crystal & space group & system & method & remark & Si–F nearest-neighbour bond length for charge 0 [Å] & displacement of Si from the lattice site in charge state 0 [Å] & Si–Y nearest-neighbour bond length for charge -1 [Å] & displacement of Si from the lattice site in charge state -1 [Å] & Si–Y nearest-neighbour bond length for charge -2 [Å] & displacement of Si from the lattice site in charge state -2 [Å] \\
\hline
orthorhombic YF3 & Pnma, orthorhombic & Si-for-F substitution, Wyckoff position 4c, coordinated by 3 Y and 8 F at 2.63 Å on average & DFT-r2SCAN & this charge state isn't settled & 2.00 & 0.53 & 2.58 & 0.24 & 2.66 & 1.06 \\